First-principles data

With HSE06 ΔSCF on r2SCAN geometries, we obtain for an O atom (neighbours Ga at 1.85 Å (which has 4 O), Zn at 1.87 Å (3 O), In at 2.27 Å (6 O), In at 2.39 Å (6 O); 3.02 Å from the defect) at an O vacancy (charge 0; the missing O was bonded to 2 Ga and 1 Zn; nearest metals Ga at 1.6 Å, Ga at 1.6 Å, Zn at 2.0 Å, Zn at 3.8 Å and In at 3.8 Å) in glassy InGaZnO4 (remark: not checked against measurements; a learned potential made the glass) an O 1s core-level shift (CLS) from the mean O binding energy in the pristine film of 0.38 eV.